First-principles data

| Compound | Case | Theory | Remark | Bond strength (BDE, 0 K) [eV] |
|---|---|---|---|---|
| the gas-phase dissociation NbF4(OtBu) → NbF3(OtBu) + F | - | ωB97M-V//ωB97X-D3(BJ) | not checked against measurements | 5.37 |
| gas-phase dissociation Nb(O)H(OiPr)2 → NbH(OiPr)2 + O | - | r2SCAN-D4//ωB97X-D3(BJ) | not checked against measurements | 7.77 |
| the gas-phase dissociation Pt(CO)2(NCMe) → Pt(CO)(NCMe) + CO | NCMe: acetonitrile | CCSD(T)//ωB97X-D3(BJ) | not checked against measurements | 0.53 |
| the gas-phase dissociation YH(OiPr)2 → Y(OiPr)2 + H | - | ωB97M-V//ωB97X-D3(BJ) | not checked against measurements | 3.03 |
| gas-phase dissociation V(OH)(OEt)3 → V(OEt)3 + OH | - | B2GP-PLYP-D3(BJ)//ωB97X-D3(BJ) | not checked against measurements | 4.16 |
| gas-phase dissociation P(NMe2)3 → P(NMe2)2 + NMe2 | - | CCSD(T)//ωB97X-D3(BJ) | not checked against measurements | 3.01 |
| gas-phase dissociation S(NEt2)2 → S(NEt2) + NEt2 | - | r2SCAN-D4//ωB97X-D3(BJ) | not checked against measurements | 1.67 |
| gas-phase dissociation MoCpCl(CO) → MoCpCl + CO | - | CCSD(T)//ωB97X-D3(BJ) | not checked against measurements; some of this molecule's thresholds have a large triples correction | 1.34 |
| the gas-phase dissociation CoCp(NCMe) → CoCp + MeCN | NCMe: acetonitrile | r2SCAN-D4//ωB97X-D3(BJ) | not checked against measurements; a ground state's spin is unsure | 1.98 |
| the gas-phase dissociation LaH(OiPr)2 → La(OiPr)2 + H | - | PBE0-D3(BJ)//ωB97X-D3(BJ) | not checked against measurements | 2.64 |
| reaction SnF4(OH2)(g) → SnF3(OH2)(g) + F(g) | - | CCSD(T)//ωB97X-D3(BJ) | not checked against measurements | 4.87 |
| gas-phase dissociation NbCl4(OSiMe3) → NbCl3(OSiMe3) + Cl | - | r2SCAN-D4//ωB97X-D3(BJ) | not checked against measurements | 3.43 |
| gas-phase dissociation Sb(SiMe3)Cl2 → Sb(SiMe3)Cl + Cl | - | CCSD(T)//ωB97X-D3(BJ) | not checked against measurements | 3.32 |
| reaction Ru(PF3)5(g) → Ru(PF3)4(g) + PF3(g) | - | ωB97M-V//ωB97X-D3(BJ) | not checked against measurements | 1.84 |
| gas-phase dissociation ScCl2(NMe2) → ScCl2 + NMe2 | - | r2SCAN-D4//ωB97X-D3(BJ) | not checked against measurements | 3.82 |
| gas-phase dissociation InMe(NHtBu) → InMe + NHtBu | - | CCSD(T)//ωB97X-D3(BJ) | not checked against measurements | 1.40 |
| the gas-phase dissociation Mn(NH2)(CO)3 → Mn(NH2)(CO)2 + CO | - | r2SCAN-D4//ωB97X-D3(BJ) | not checked against measurements; a ground state's spin is unsure | 1.88 |
| gas-phase dissociation Ru(vtms)(CO)4 → Ru(vtms)(CO)3 + CO | vtms: vinyltrimethylsilane | B2GP-PLYP-D3(BJ)//ωB97X-D3(BJ) | not checked against measurements | 1.36 |
| the gas-phase dissociation NbF5(NMe3) → NbF5 + NMe3 | - | PBE0-D3(BJ)//ωB97X-D3(BJ) | not checked against measurements | 1.20 |
| gas-phase dissociation Fe(CO)3(thf) → Fe(CO)3 + THF | thf: tetrahydrofuran | PBE0-D3(BJ)//ωB97X-D3(BJ) | not checked against measurements | 1.01 |
| gas-phase dissociation Pt(CO)2(thf) → Pt(CO)(thf) + CO | thf: tetrahydrofuran | r2SCAN-D4//ωB97X-D3(BJ) | not checked against measurements | 1.10 |
| gas-phase dissociation Sc(vinyl)3 → Sc(vinyl)2 + C2H3 | - | ωB97M-V//ωB97X-D3(BJ) | not checked against measurements | 3.60 |
| reaction Cr(CO)4(PF3)(g) → Cr(CO)4(g) + PF3(g) | - | r2SCAN-D4//ωB97X-D3(BJ) | not checked against measurements | 1.65 |
| gas-phase dissociation MnCp(CO)(OH2) → Mn(CO)(OH2) + Cp | - | r2SCAN-D4//ωB97X-D3(BJ) | not checked against measurements; a ground state's spin is unsure | 3.42 |